compound	symmetry	case	functional	remark	result
O atom transfer from adsorbed WOI4 to the Si-terminated (112) surface of tetragonal WSi2, leaving WI4*	-	-	harmonic transition-state theory on rev-vdW-DF2	this method missed its lab check on barriers; the surface itself rearranges; only an estimate, as no saddle converged	log10(k_1/s⁻¹), forward step, T = 200 °C 3.8; log10(k_1/s⁻¹), forward step, T = 300 °C 5.3; log10(k_1/s⁻¹), forward step, T = 400 °C 6.4; log10 of the reverse rate constant in s⁻¹ at 300 °C, per site at unit coverages 3.6; log10 of the reaction probability per gas-surface collision at 300 °C 0.0
hydroxylated α-cristobalite SiO2(101) with 4.9 single silanols per nm²	-	etch step (*O)3Si(OH) + HCl(g) + H2O(g) → (*O)3SiCl + H2O(g) + H2O(g) (HCl replacing OH, with H2O as the proton's relay), cell area 1.63 nm²	ωB97M-V//r2SCAN+rVV10	not checked against measurements	pre-reaction coadsorption energy of both molecules, negative when bound -1.08 eV; reaction energy from the separated reactants to the separated products 0.19 eV; ΔE_rxn (separated reactants → adsorbed products, before desorption) -0.29 eV; ΔE_des for both gaseous products 0.48 eV
β-Ga2O3	C2/m	H_i, charge state +1	DFT-r2SCAN	-	Bader partial charge q on one oxygen atom lying 1.1 Å from the defect center -1.32 e; Bader partial charge q on one oxygen atom lying 1.4 Å from the defect center -1.30 e; average Bader charge of 2 Ga atoms 2.4 Å from the defect center 1.91 e; 2-atom average QTAIM charge for the lower-valued of 2 kinds of Ga site 2.5 Å from the defect centre 1.90 e; Bader charge of one Ga atom 2.5 Å from the defect center (higher value of the 2 types at that distance) 1.99 e; average Bader charge of 4 O atoms 2.6 Å from the defect center -1.31 e
a 3-atom Pd cluster on Si(111), with one H on each top Si atom	-	lowest form found, including any reaction with the surface	DFT-PBEsol	the same calculation in r2SCAN+rVV10 missed its lab check; it reacts with the surface, and a lower structure may well be missing	island binding energy per atom with respect to well-separated adatoms (> 0 if bound) 0.15 eV; formation energy per atom with respect to bulk metal 0.43 eV; mean adsorption energy per atom relative to free atoms (positive = exothermic) 4.01 eV